Simulation summary

orthorhombic IrRhEu in Imma, orthorhombic was studied in DFT (r2SCAN), where its magnetic moment equals 2.07 Bohr magnetons per atom.
C32H34N4O6 in P-1 was studied in r²SCAN+rVV10 shifted to the HSE06 gap, where its calculated absorption onset relative to the band gap equals 0.94 eV, its photon energy at which the direct absorption coefficient reaches 10 μm⁻¹ equals 3.55 eV, its optical absorption coefficient for vertical transitions at a wavelength of 589 nm equals 0.00 per μm and its ideal solar cell efficiency for a 0.5 μm thick absorber with direct absorption only equals 3.7 %.
Within r²SCAN+rVV10, AgSn3Se4 in Cmmm is found to have a shortest Ag–Se bond length of 2.86 angstrom and a shortest Sn–Se bond length of 2.91 angstrom.
Within hybrid DFT (HSE06), hexagonal MoMnSe4 in P-6m2, hexagonal is found to have a calculated bandgap of 0.64 eV.